transition-state theory on HSE06-D3(BJ)//r2SCAN+rVV10 predicts that bis(ethylcyclopentadienyl)ruthenium adsorbed on a full inhibitor layer of butyl(dimethylamino)dimethylsilane (bound by SiMe2(nBu)(NMe2) + H* → SiC6H15* + C2H7N; 2.1 per nm²), less one molecule per cell, on amorphous SiO2 with 4.1 OH per 100 Å² of surface (A = 1.45 nm², P = 10 Pa) (remark: not checked against measurements; one patch of a glass that a learned potential made; the slab has a lower form; with estimated vibrations) has a lg θ_eq for molecular adsorption at 250 °C, with no reactions considered of -4.0.